Calculated properties

When BaRhSnGe in P4/nmm is calculated with r2SCAN meta-GGA, the theoretical band gap is 0.00 eV.